Computed values

Within PBE, hafnium dioxide [Pca21, no. 29] is found to have an a of 5.268 Å, a cell length b of 5.048 Å, a unit-cell parameter c of 5.079 Å, a calculated density of 10.35 g/cm³, a mean distance to the closest neighbouring atom of 2.068 Å and a shortest Hf nearest-neighbour distance of 2.039 Å. When HfO2 (phase not stated) is measured, the density is 10.108 g/cm³ (X-ray diffraction). ordered Ge0.3Si0.7 [Imm2, no. 44] ((001) in-plane biaxial strain of -1.6%) was studied in PBEsol, where its elastic strain energy equals 5.429 meV/atom and its mean in-plane normal stress in the tension-positive convention equals -2.671 GPa. titanium orthosilicate [P2, no. 3] was studied in r2SCAN, where its calculated energy band gap equals 4.50 eV. Within PBE+U, Y2Mn3Sb3O14 [C2/m, no. 12] is found to have a total magnetic moment per atom of 0.18 Bohr magnetons per atom. Ba3Sn2TiO9 [P4/mmm, no. 123] ((100) in-plane biaxial strain of -0.8%) was studied in PBEsol, where its elastic strain energy equals 2.024 meV/atom and its mean in-plane normal stress in the tension-positive convention equals -2.744 GPa. A two-dimensional crystal of In6TeS5 (uniaxial Δa/a0 = -0.75%, with a the shortest lattice vector) was studied in HSE06@PBE, where its calculated energy band gap equals 2.75 eV. Within PET-OMat-S+D3(BJ) (machine-learned potential), GaAl4PAs4 [R3m, no. 160] ((0001) in-plane biaxial strain of +1%) is found to have an atomic volume of 22.6 A^3/atom. Ge2SiN4 [Cc, no. 9] ((100) in-plane biaxial strain of -1.5%) was studied in PBEsol (remark: doubtful), where its reciprocal of the direction-averaged inverse hole effective mass equals 1.259 m0 and its elastic strain energy equals 6.387 meV/atom.